| compound | symmetry | system | functional | remark | result |
|---|---|---|---|---|---|
| SrCa3Pt | Pm-3m | - | DFT (PBEsol) | - | lowest optical phonon frequency at Γ (imaginary shown as negative) 43.34 1/cm; electron-phonon interaction constant lambda 0.147; electron MFP at 300 K 16.10 nm |
| TaAu3 | Pmmn | - | MACE-MPA-0 (machine-learned potential) | - | lowest optical phonon frequency at Γ (imaginary shown as negative) 54.08 1/cm |
| In2Ni | P4/mmm, no. 123 | - | r2SCAN meta-GGA | - | lowest optical phonon frequency at Γ (imaginary shown as negative) 78.03 1/cm |
| PbZnAg2Te4 | I-4, no. 82 | - | DFT (PBEsol) | - | lowest optical phonon frequency at Γ (imaginary shown as negative) 30.93 1/cm |
| BaAsO3 | Fm-3m, no. 225 | - | r2SCAN meta-GGA | doubtful: two programs disagree under PBEsol | lowest optical phonon frequency at Γ (imaginary shown as negative) -254.1 1/cm |
| hcp silver | - | sheared by +2.25% between the [11-20] and [0001] axes | DFT (PBEsol) | - | lowest optical phonon frequency at Γ (imaginary shown as negative) 67.80 1/cm |
| W3Hf | P4/mmm, no. 123 | - | DFT (PBEsol) | - | lowest optical phonon frequency at Γ (imaginary shown as negative) 131.1 1/cm; ab-plane electron-phonon resistivity at 300 K 7.202 μΩ·cm; phonon-limited electrical resistivity ρc at 300 K 7.918 μΩ·cm; electron-phonon interaction constant lambda 0.399; electron MFP at 300 K 10.23 nm |
| Pb2Sn2SSe2Te | Pmm2, no. 25 | - | r2SCAN meta-GGA | - | lowest optical phonon frequency at Γ (imaginary shown as negative) -60.32 1/cm |
| Ga3Fe2 | P-3m1, no. 164 | - | PET-OMat-S (machine-learned potential) | - | lowest optical phonon frequency at Γ (imaginary shown as negative) 93.01 1/cm |
| BiSn2Cd2As3 | C2, no. 5 | - | r2SCAN meta-GGA | - | lowest optical phonon frequency at Γ (imaginary shown as negative) 35.33 1/cm |
| BiBa2SbO6 | R-3, no. 148 | (0001) in-plane biaxial strain of -1% | DFT (PBEsol) | - | lowest optical phonon frequency at Γ (imaginary shown as negative) -43.56 1/cm; direction-averaged optical dielectric constant 5.490; direction-averaged n(0) 2.343; optical anisotropy Δn (ne − no) -0.029 |
| PdY | Cmcm, no. 63 | - | SevenNet-l3i5 (machine-learned potential) | - | lowest optical phonon frequency at Γ (imaginary shown as negative) 76.70 1/cm |
| NbTl3O4 | Imm2, no. 44 | 4 GPa | DFT (PBEsol) | - | lowest optical phonon frequency at Γ (imaginary shown as negative) 31.18 1/cm; direction-averaged optical dielectric constant 6.263; direction-averaged n(0) 2.502 |
| 1T-palladium diselenide | P-3m1, no. 164 | sheared by +2.25% between the [0001] and [1-100] axes | DFT-LDA | - | lowest optical phonon frequency at Γ (imaginary shown as negative) 118.8 1/cm |
| Th2ZnMgN4 | Pmm2, no. 25 | - | MACE-MPA-0 (machine-learned potential) | - | lowest optical phonon frequency at Γ (imaginary shown as negative) 65.25 1/cm |
| InAgIrZr | F-43m, no. 216 | lattice parameters set to ZrIrCuIn values | r2SCAN meta-GGA | - | lowest optical phonon frequency at Γ (imaginary shown as negative) 101.0 1/cm |